{"compound": "MgTi₂C", "space_group": "P6₃/mmc", "method": "r2SCAN meta-GGA", "shear modulus [GPa]": 43.8, "Young's modulus [GPa]": 115, "Poisson ratio": 0.31, "density [g/cm³]": 3.54, "hydrostatic bulk modulus [GPa]": 101, "universal anisotropy index": 5.4}